The reaction CoCp(CO)2 → C7H4CoO2* + H* (by C-H scission; CoCp(CO)2 = dicarbonyl(cyclopentadienyl)cobalt) on pristine Cu(111) (0.88 nm² cell) was studied in r2SCAN+rVV10, where its C–H separation at the saddle point for the bond that breaks equals 1.63 angstrom, its lower bound on ν_imag of the transition state equals 1062 cm-1 and its ΔZPE‡ relative to the separated reactants equals -0.24 eV.

Within transition-state theory on rev-vdW-DF2//r2SCAN+rVV10, the reaction [C4H9S]* + Ru(EtCp)2 → EtCp* + [C4H9S]Ru(EtCp) (Ru(EtCp)2 = bis(ethylcyclopentadienyl)ruthenium) at a full inhibitor layer of butanethiol (bound by BuSH → C4H9S* + ½ H2; 5.7 per nm²) on O-precovered Ru(0001) (θ = 0.25 ML, hcp hollows, 2×2 structure) (1.76 nm² cell, gas at 10 Pa) (remark: not checked against measurements; a surface atom is drawn up, over an unknown barrier; from a constrained structure, not a true saddle; the final products' energy is unknown; with estimated vibrations) is found to have a lg(r_net / s⁻¹) per site, competing pathways excluded, T = 150 °C of -91.9, a lg(r_net / s⁻¹) per site, competing pathways excluded, T = 250 °C of -74.4 and a lg(r_net / s⁻¹) per site, competing pathways excluded, T = 350 °C of -62.5.

The reaction Cl* + Hf(MeCp)2Me(OMe) → Me* + Hf(MeCp)2Cl(OMe) (Hf(MeCp)2Me(OMe) = methoxo(methyl)bis(methylcyclopentadienyl)hafnium) on low-cristobalite SiO2(101) carrying 4.9 surface-bound Cl per nm² (1.63 nm² cell, gas at 10 Pa) was studied in transition-state theory on ωB97M-V//r2SCAN+rVV10 (remark: r2SCAN+rVV10 missed its lab check on sticking probabilities; a higher saddle may lie on the way; with estimated vibrations), where its lg(r_net / s⁻¹) per site, competing pathways excluded, T = 150 °C equals -11.1, its lg(r_net / s⁻¹) per site, competing pathways excluded, T = 250 °C equals -10.0, its lg(r_net / s⁻¹) per site, competing pathways excluded, T = 350 °C equals -9.2 and its lg(r_net / s⁻¹) per site, competing pathways excluded, T = 450 °C equals -8.6.

Within optB88-vdW//r2SCAN+rVV10, WF6 adsorbed on a full inhibitor layer of (dimethylamino)trimethylsilane (bound by SiMe3(NMe2) + H* → SiC3H9* + C2H7N; 2.7 per nm²) on amorphous Al2O3 surface with an OH density of 7.2 nm⁻² (1.11 nm² cell) (remark: not checked against measurements; one patch of a glass that a learned potential made; the slab has a lower form) is found to have a molecular adsorption energy (negative if bound) of -0.52 eV.

Within transition-state theory on optB88-vdW//r2SCAN+rVV10, the reaction N-H* + HfCl4 → N-HfCl3* + HCl at a full inhibitor layer of pinacolborane (bound by HBpin + H* → BC6H12O2* + H2; 1.7 per nm²), less one molecule per cell, on a-Si3N4 slab terminated by NH2 (4.3 nm⁻²) and NH (4.3 nm⁻²) (1.16 nm² cell, gas at 10 Pa) (remark: not checked against measurements; its edge-sharing tetrahedra may be unusually reactive; one patch of a glass that a learned potential made; the slab has a lower form; with estimated vibrations) is found to have a lg(r_net / s⁻¹) per site, competing pathways excluded, T = 150 °C of 1.8, a lg(r_net / s⁻¹) per site, competing pathways excluded, T = 250 °C of 4.0 and a lg(r_net / s⁻¹) per site, competing pathways excluded, T = 350 °C of 4.1.

Within transition-state theory on optB88-vdW//r2SCAN+rVV10, the reaction Mo(MeCp)(CO)2(NO) → Mo(CO)2(NO)* + MeCp* (Mo(MeCp)(CO)2(NO) = dicarbonyl(methylcyclopentadienyl)(nitrosyl)molybdenum) on a-WO3 with 4.1 OH/nm² (W native oxide model) (1.46 nm² cell, gas at 10 Pa) (remark: r2SCAN+rVV10 missed its lab check on sticking probabilities; from a constrained structure, not a true saddle; one patch of a glass that a learned potential made; the product can fall back, so it assumes a further step that takes 1 s; with estimated vibrations) is found to have a lg(r_net / s⁻¹) per site, competing pathways excluded, T = 150 °C of -14.3, a lg(r_net / s⁻¹) per site, competing pathways excluded, T = 250 °C of -14.3, a lg(r_net / s⁻¹) per site, competing pathways excluded, T = 350 °C of -14.3 and a lg(r_net / s⁻¹) per site, competing pathways excluded, T = 450 °C of -14.3.

The reaction [C6H6N]* + HfCl4 → Cl* + [C6H6N]HfCl3 at a full inhibitor layer of aniline (bound by aniline + NH2* → C6H6N* + NH3; 3.8 per nm²) on aminated monoclinic HfO2(001), with 3.8 bridging NH2 and 3.8 bridging OH per nm² (1.06 nm² cell) was studied in rev-vdW-DF2//r2SCAN+rVV10 (remark: not checked against measurements; the slab has a lower form), where its reaction energy between isolated reactants and isolated products equals 1.05 eV.

Within transition-state theory on optB88-vdW//r2SCAN+rVV10, the reaction [C4H7O]* + MoCl5 → Cl* + [C4H7O]MoCl4* at a full inhibitor layer of butanal (bound by butanal → C4H7O* + ½ H2; 5.4 per nm²) on pristine Pt(111) (1.67 nm² cell, gas at 10 Pa) (remark: not checked against measurements; an unconfirmed saddle; the adsorbed precursor is ionized, so this holds only at about one per cell; the product can fall back, so it assumes a further step that takes 1 s; the reference layer relaxed to a lower form; with estimated vibrations) is found to have a lg(r_net / s⁻¹) per site, competing pathways excluded, T = 250 °C of -24.0, a lg(r_net / s⁻¹) per site, competing pathways excluded, T = 400 °C of -21.7 and a lg(r_net / s⁻¹) per site, competing pathways excluded, T = 550 °C of -20.2.